DFT results

crystal & symmetry & system & functional & remark & result \\
\hline
orthorhombic GaBNSb & Pmm2 & at p = 1.5 GPa & rev-vdW-DF2 & - & calculated VBM–CBM gap 0.00 eV \\
rhombohedral Cu$_{2}$MgMn$_{3}$O$_{8}$ & R$\bar{3}$m & - & PBE & - & maximum atom-resolved spin moment 2.539 μ_B \\
monoclinic Sr$_{4}$AgCuO$_{8}$ & C2/m & -1.5% (001) biaxial strain & PBE & - & maximum first-shell O–neighbour separation r$_{max}$ 2.081 angstrom; relative change in the (001) interplanar spacing 1.130 % \\
CaO2 & I4/mmm & - & PBE0@PBE & - & calculated VBM–CBM gap 6.02 eV \\
BaSrNiO3 & C2/c & - & PBE+U & - & volume per atom 16.5 Å^3/atom \\
orthorhombic AlBN$_{2}$ & Pmmn & at p = 1.5 GPa & rev-vdW-DF2 & - & maximum first-shell N–neighbour separation r$_{max}$ 1.542 angstrom; volumetric strain -2.917 % \\
rock-salt YN & Fm-3m & +0.8% uniaxial strain along [110] & RPBE & - & strain energy E$_{s}$ 0.823 meV/atom; σ (uniaxial, tension positive) 2.163 GPa \\
lead monoselenide (PbSe) & - & ultrathin sheet & PBE & doubtful & ionization potential (IP) 4.64 eV \\